First-principles data

Crystal & Space group & Theory & Computed bandgap energy [eV] \\
\hline
RbBaZrNbO6 & P42/mmc & DD-RSH-CAM with spin-orbit coupling & 4.7 \\
β-Li$_{3}$BN$_{2}$ & - & DD-RSH-CAM & 5.9 \\